DFT results

Formula; System; Functional; Remark; EB(Hf 4f7/2) − EB(substrate Hf 4f7/2) [eV]; Initial-state component of the Hf 4f7/2 binding energy shift with respect to the substrate line [eV]; Hf 4f7/2 core-level shift from the substrate line (final-state part only) [eV]
fluorine-terminated m-HfO2(001) with a bridging F density of 7.6 nm⁻²; "surface Hf atom (bonded to 4 O and 2 F, and to N of the adsorbate; 1.0 Å below the adsorbate-free surface's top heavy atom) beside intact adsorbed NH3, coverage 0.95 per nm²"; r2SCAN ΔSCF on r2SCAN+rVV10 geometries; "its lab check passed, but had no case like this; one of several forms of this termination; the surface is metastable, as it has a lower form; less sure for a transition metal in a compound"; 0.05; -0.27; 0.32